PBEsol predicts that Cd$_4$HgS$_3$Se$_2$ [Imm2] has an effective mass of electrons of 0.05 mₑ.

r2SCAN gives Hg2ZnCd7S4Se6 [Cm] an effective mass of electrons of 0.08 mₑ.

r2SCAN gives MgCd$_3$AsSe$_2$I [P1] an effective mass of electrons of 0.13 mₑ.

HSE06 gives Cu$_2$AgInTiSe$_4$ [P-42m] an effective mass of electrons of 0.90 mₑ.

WC predicts that CdBe$_2$HgTe$_4$ [I-4] has an effective mass of electrons of 0.14 mₑ.

LDA gives a freestanding sheet of 1T-HfSe$_2$ (4-layer stack) an effective mass of electrons of 0.33 mₑ.

WC gives CuAgB$_2$C$_8$N$_8$ [F-43m] an effective mass of electrons of 4.96 mₑ.

rVV10 predicts that Ga$_8$Te$_3$Se$_5$ [Cm] (remark: doubtful: the gap is so narrow that the bands may be inverted) has an effective mass of electrons of 0.10 mₑ.

HSE06 predicts that Mg3Zn2CdSe3Te3 [Cm] has an effective mass of electrons of 0.16 mₑ.

PBEsol predicts that InAl5Sb2As4 [Pm] has an effective mass of electrons of 0.10 mₑ.

HISS gives Mg2Si3O8 [C2/m] an effective mass of electrons of 0.43 mₑ.

r2SCAN predicts that Be$_2$Ge$_2$PSb$_2$As [P1] has an effective mass of electrons of 0.30 mₑ.

r2SCAN predicts that K2NiF4-type Ca$_2$GeO$_4$ has an effective mass of electrons of 0.44 mₑ.

HISS predicts that a freestanding sheet of Sn$_3$Pt$_2$S$_{10}$ [C2/m] (2-layer stack) (remark: doubtful) has an effective mass of electrons of 0.48 mₑ.

PBEsol predicts that KSnH [P21/m] has an effective mass of electrons of 0.13 mₑ.

rev-vdW-DF2 gives ZrHf$_2$Se$_6$ [P-31m] (remark: doubtful: the gap is so narrow that the bands may be inverted) an effective mass of electrons of 0.42 mₑ.